DFT results

## WTeSe on GaS
r²SCAN+rVV10 with HSE06 band edges results
CBO (top layer relative to the bottom layer): -0.373 eV

## tetragonal BaMoO4(101)/rhombohedral GeSb2Te4(0001)
r²SCAN+rVV10 with HSE06 band edges results
VBO (film relative to the substrate): -2.55 eV
CBO (film relative to the substrate): 2.75 eV